Computed values

r²SCAN predicts that Pb₂Lu(101) surface [I4/mmm, #139] (film thickness 3.6 Å) has a density of electronic states g(E) within roughly 0.2 eV on either side of the Fermi level of 0.587 states/eV per atom.

GGA-PBEsol gives η-Ni₃Ti(0001) surface [P6₃/mmc, #194] (film thickness 10.3 Å) a density of electronic states g(E) within roughly 0.2 eV on either side of the Fermi level of 0.930 states/eV per atom.

LDA predicts that a slab cut parallel to the (0001) plane of In₂AgNi₂ (~10 Å thick, indexed on the ordered crystal's axes, outermost In replaced by Al) has a density of electronic states g(E) within roughly 0.2 eV on either side of the Fermi level of 0.610 states/eV per atom.

r2SCAN+SOC predicts that BiPdMg₄(001) surface [C2/c, #15] (film thickness 7.9 Å) has a density of electronic states g(E) within roughly 0.2 eV on either side of the Fermi level of 0.352 states/eV per atom.

GGA-PBEsol predicts that the (010) surface of Ti3VO8 [Immm] (9.7 Å film) has a density of electronic states g(E) within roughly 0.2 eV on either side of the Fermi level of 0.274 states/eV per atom, a near-EF spin polarization of 94.72 % and a maximum site-projected spin moment of 0.646 μB.

r²SCAN gives Sn₃RuY(100) surface [I4mm, #107] (film thickness 4.7 Å) (remark: doubtful: the cells may differ in a second way, such as a distortion that only some of them made, so their differences needn't come from the stated change) a density of electronic states g(E) within roughly 0.2 eV on either side of the Fermi level of 0.542 states/eV per atom.

GGA-PBEsol gives Pd₂V(100) surface [Immm, #71] (film thickness 6.7 Å) a density of electronic states g(E) within roughly 0.2 eV on either side of the Fermi level of 1.158 states/eV per atom, a near-EF spin polarization of 17.89 % and a maximum site-projected spin moment of 0.983 μB.

r²SCAN gives InBaP(100) surface [Pnma, #62] (film thickness 11.4 Å) a density of electronic states g(E) within roughly 0.2 eV on either side of the Fermi level of 0.396 states/eV per atom.